DFT results

formula; case; theory; deformation energy of the surface [eV]; deformation energy of the adsorbate [eV]; interaction energy of the deformed adsorbate and surface [eV]; nonlocal dispersion term of the adsorption energy [eV]
pyridine adsorbed on α-cristobalite SiO2(101) with 4.9 Si-H per nm²; molecularly adsorbed at 0.61 per nm²; r²SCAN+rVV10; 0.01; 0.00; -0.36; -0.22